When delafossite CuAlO2 (space group #166) is calculated with Boltzmann equation in r2SCAN, the share of the lattice thermal conductivity that is tunnelling between modes at 300 K by the Boltzmann equation in r2SCAN is 0.24 % and the mean width of the phonons, as a share of their frequency, in r2SCAN at 300 K is 1.8 %.
When Bi4MgO9 (space group #13) is calculated with DFT-r2SCAN, the density is 8.38 g/cm³, the energy above competing phases is 68 meV/atom and the cohesive energy is 3.90 eV/atom.
When ilmenite CdSnO3 (space group R-3) is calculated with DFT-HSE06, the calculated least direct gap is 2.87 eV. In experiments on it, the band gap is 3.07 eV (ilmenite).
We ran DFT-r2SCAN on Ca3ZnAl4O10 (space group Pca21) and found that its volume is 12.7 Å³/atom.
We ran DFT-r2SCAN on delafossite AgScO2 (space group #166) and found that its density is 5.57 g/cm³, its energy above competing phases is -31 meV/atom and its cohesive energy is 5.63 eV/atom.
We ran DFT-r2SCAN on the (1 0 0) facet of cubic perovskite KPaO3 and found that its ionization potential is 4.49 eV.
We ran r2SCAN, for the best-conducting or the mean polarisation on Ta2NbMoTe8 (space group #44) (remark: above a zero of ε1 at 0.76 eV that is too damped to count) and found that its energy of the lowest plasmon for the best-conducting or the mean polarisation is 18.97 eV.
When KMnPO4 (space group #2) is calculated with r2SCAN+U, the calculated band gap is 3.73 eV.
We ran DFT-r2SCAN on Zn3Ga2O6 (space group R3m) and found that its calculated band gap is 1.53 eV.
When C14 Laves phase TiFe2 (space group #194) is calculated with r2SCAN+DMFT at 600 K with a fixed double counting, paramagnetic, with an assumed rate for phonons, the resistivity at 600 K by DMFT is 99 μΩ cm.
We ran DFT-r2SCAN on Ni5Zn2Ge (space group #139) and found that its magnetic moment is 0.00 μB/atom.
When Pt2ZrIn (space group #225) is calculated with DFT-r2SCAN, the formation energy is -0.91 eV/atom.